DFT results

Within rev-vdW-DF2, the band of the C-H stretch of CH bonded to two C and Ru (the higher in wavenumber of 2 such; one mode per cell) at the reacting site after the step Ru(chd)(CO)3 → Ru(chd)(CO)2* + CO (chd = 1,3-cyclohexadiene) on alpha-cristobalite SiO2 (101) surface carrying 4.9 × 10¹⁴ single silanols/cm² (in-plane cell area of 1.6 nm²) (remark: such values missed their lab check in r2SCAN+rVV10; the product may have lower forms) is found to have a harmonic wavenumber of 3094 cm⁻¹.